DFT results

With PBEsol ΔSCF on r2SCAN+rVV10 geometries, we obtain for a C atom (bonded to 3 H and C) of intact adsorbed EtCOOH on dried a-SiO2 slab with a free OH coverage of 1.4 nm⁻² and strained Si exposed at the surface (adsorbed at a surface density of 0.69 × 10¹⁴ per cm²) (remark: not checked against measurements; one small patch, and a learned potential made the glass; the surface is metastable, as it has a lower form; at best metastable, as a reacted form is lower) a core-level C 1s binding-energy shift (relative to C bonded to 3 H and C in gaseous EtCOOH) of 0.37 eV.